First-principles data

Task: estimate the DFT (PBEsol) result for Mn2FeTe3 (R-3c) (at 8 GPa).
Answer: density 9.265 g/cm³ and change in volume -13.67 %

Task: estimate the DFT (PBEsol) result for a two-dimensional (2D) nanosheet of SbNbC2.
Answer: calculated smallest direct gap 1.662 eV

Q: What does DFT (PBE) give for wurtzite BeO (P63mc) (+3.6% biaxial strain in the (0001) plane)?
A: The static dielectric constant is 8.
In the lab, unstrained BeO (P63mc) shows a static permittivity of 6.7 (at 10 GHz).

Task: estimate the PET-MAD-S 1.6 (machine-learned potential) result for CuPt-ordered Ga2AsSb.
Answer: lowest optical phonon at the zone centre (negative if imaginary) 55.45 cm⁻¹

Task: estimate the DFT (PBE) result for HfTi3CN (Amm2, orthorhombic) (uniaxially strained by -3% along [100]).
Answer: volume 13 Å³/atom

Task: estimate the GFN1-xTB (tight binding) result for gamma-Si3N4 (Fd-3m) (at 4 GPa).
Answer: enthalpy relative to the I-43d structure -72.05 meV/atom

Task: estimate the DFT (r2SCAN) result for beta′-AgZn (Pm-3m, cubic) (uniaxially strained by +2% along [111]).
Answer: density of states within about 0.2 eV of the Fermi level 0.236 states/eV per atom, mean Fermi velocity 15.10 10⁵ m/s, energy relative to the unstrained cell 3.343 meV/atom and uniaxial stress, positive in tension 3.287 GPa

Task: estimate the DFT (r2SCAN) result for SnSi2O6 (C2, monoclinic) (remark: doubtful: it includes the strain energy of another functional's geometry).
Answer: formation energy -2.5 eV/atom

Task: estimate the PET-OMAD-S (machine-learned potential) result for Zr3WRu2Si3 (Amm2, orthorhombic).
Answer: volume 16 Å³/atom

Task: estimate the PET-OMat-S (machine-learned potential) result for CSn2N4 (Pm, monoclinic).
Answer: formation energy 0.7 eV/atom

Q: What does DFT (PBE) give for Co5PdNi (Cm, monoclinic) (ε_biax = -2% in the (001) plane)?
A: The lattice constant a is 8.259 Å, the lattice constant b is 2.503 Å, the lattice constant c is 7.756 Å, the density is 9.578 g/cm³, the mean distance to the nearest neighbour is 2.475 Å and the shortest distance from Pd to its first shell of neighbours is 2.503 Å.

Q: What does DFT (PBE) give for Hf4Ru2BN (P-3m1, trigonal)?
A: The volume is 15 Å³/atom.